Calculated properties

Sc₈Fe₃RuPd₄ (space group I4/mmm), [001] axis strained uniaxially by +1%
functional: r²SCAN
lattice constant a: 6.413 Å
lattice constant c: 12.93 Å
density: 6.585 g/cm³
mean distance to the nearest neighbour: 2.744 Å
shortest distance from Pd to its first shell of neighbours: 2.839 Å
longest distance from Pd to its first shell of neighbours: 3.237 Å